DFT results

Within r²SCAN+rVV10, the etch step (*Si)2(*SiCl)SiCl + Cl(g) → (*Si)(*SiCl)SiCl2 + *Si• (Cl• breaking the Si-Si back bond) on (2×1) Si(100) with Cl on every dimer atom, one each (1.18 nm² surface cell) (remark: its electronic state is in doubt; other bonds change too; without the halogen atom's spin-orbit coupling) is found to have a zero-point energy correction to the reaction energy, from separated reactants to product of 0.02 eV.